Simulation summary

Calculations on the (101) surface of Zr₄CuAs (space group P4/mcc, No. 124) (film thickness 6.2 Å) with DFT (LDA) yield an electron work function of 3.34 eV.
With WC, we obtain for a neutral palladium vacancy (4-fold site) in La₂Pd₃TiGe₄ (space group P4̄m2, No. 115) (30 atoms per supercell) a DOS within ~0.4 eV of E_F of 0.553 states/eV per atom.
Calculations on BaAl₂Ga₂O₇ (space group P6₃/m, No. 176) with hybrid DFT (HSE06) yield a mass density of 5.021 g/cm3, an average nearest-neighbor distance ⟨d_NN⟩ of 1.887 Å, a lattice parameter along the a axis of 5.014 Å, a unit-cell parameter c of 13.45 Å, a mean bond length at the Ga site for 4-fold coordination of 1.978 Å and a mean bond length at the Al site for 4-fold coordination of 1.772 Å.
Calculations on ordered ScTa₀.₅Nb₀.₅Pd₆ (space group I4/mmm, No. 139) with SevenNet-0 (machine-learned potential) yield a ΔE_f of -0.69 eV atom⁻¹.
With r²SCAN+SOC, we obtain for the (112̄0) surface of BaLa₂Pt (space group R3̄m, No. 166) (film thickness 10.6 Å) a DOS within ~0.2 eV of E_F of 1.532 states/eV per atom.
With MACE-MPA-0 (machine-learned potential), we obtain for a neutral Zn vacancy in MgZnS2 (space group P-4m2) (under +1.5% of biaxial strain in the (001) plane, 32-atom cell, from the pure elements) a defect formation enthalpy ΔH_f of 4.01 eV.
Calculations on Cd₄MnSe₄Te (space group I4̄, No. 82) with r²SCAN+rVV10 yield a highest spin moment of any atom of 4.451 Bohr magnetons.
With DFT (PBEsol), we obtain for a neutral Rh vacancy (site 3 of 3) in La2Rh4InSn3 (space group P-4m2) (30-atom cell) a DOS within ~0.4 eV of E_F of 0.701 states/eV per atom.
With hybrid DFT (HSE06), we obtain for the (112̄0) surface of SrMg₅P₄ (space group P3̄m1, No. 164) (film thickness 4.2 Å) a surface energy γ of 0.81 J/m^2.
Calculations on ZrAgZn2 (space group Fm-3m) with r²SCAN+SOC yield a DOS within ~0.2 eV of E_F of 0.426 states/eV per atom and an average electron speed at the Fermi level of 5.418 10⁵ m/s.
Calculations on the (110) surface of Pd₂AgSn (space group Fm3̄m, No. 225) (film thickness 6.8 Å) with rev-vdW-DF2 yield an electron work function of 4.88 eV.
Calculations on a sheet of HBiSe₂O₆ (space group Cmc2₁, No. 36) (1-layer) with HLE16 (remark: doubtful) yield an E_vac − E_CBM of 4.17 eV.
With r²SCAN+SOC, we obtain for indium incorporated on the silicon sublattice in Nb₄ZnSi (space group P4/mcc, No. 124) (substitution level 1/4) a substitutional energy of 3.12 eV.
Calculations on the (001) surface of TlTaSe3 (space group Pnma) (22.1 Å film) with hybrid DFT (HSE06) yield a surface energy γ of 0.07 J/m^2.
With DFT (PBEsol), we obtain for As (space group P-3m1) a DOS within ~0.2 eV of E_F of 0.151 states/eV per atom and an average electron speed at the Fermi level of 5.819 10⁵ m/s.
Calculations on the (112̄0) surface of LiGeBiTe₃ (space group P3m1, No. 156) (film thickness 8.5 Å) with LAK (remark: doubtful: it includes the strain energy of another functional's geometry) yield a surface energy γ of 0.12 J/m^2.
Calculations on a (110) film of Cs₂Rh₂NiS₄ (around 8 Å in thickness, indices relative to the ordered structure's axes, outermost S exchanged for Te) with BEEF-vdW yield a magnetization M of 0.18 μ_B/atom.
With DFT (r2SCAN), we obtain for the (110) surface of Na2LiRhH6 (space group Fm-3m) (10.2 Å film) a calculated minimum direct energy gap of 3.247 eV.
Calculations on aluminum incorporated on the gallium sublattice (site 1 of 5) in Ba₂CuGa₇ (space group C222, No. 21) (substitution level 1/21) with DFT (PBEsol) (remark: doubtful) yield a DOS within ~0.4 eV of E_F of 0.351 states/eV per atom.
Calculations on Te substituting for Sb in Al3PAsSb (space group P3m1) (under +2.4% of biaxial strain in the (0001) plane (on the ordered crystal's own axes), 1 in 4) with DFT (PBEsol) yield a calculated maximum gap around the Fermi energy of 0.814 eV and a calculated electronic gap between occupied and empty levels of 0.000 eV.
Calculations on manganese incorporated on the chromium sublattice in HfWCr₄ (space group F4̄3m, No. 216) (substitution level 1/16) with MACE-MPA-0 (machine-learned potential) yield a substitutional energy of -0.20 eV.
With TASK, we obtain for a sheet of Te2Se (space group R3m) (2 layers) (remark: doubtful) a valence band maximum below the vacuum level of 5.82 eV.
With HSEsol, we obtain for PdNi₃GeSi (space group P3m1, No. 156) a DOS within ~0.2 eV of E_F of 0.364 states/eV per atom.
Calculations on the (100) surface of PtPdZn4 (space group C2/m) (16.2 Å film) with hybrid DFT (HSE06) (remark: doubtful) yield an electron work function of 3.81 eV.